DFT results

Compound & Space group & Case & Functional & Elastic strain energy [meV per atom] & σ$_{shear}$ [GPa] \\
\hline
CuPt-ordered In2AsSb & R3m & +3.6% shear strain between [1-100] and [11-20] & r2SCAN & 3.359 & 0.962 \\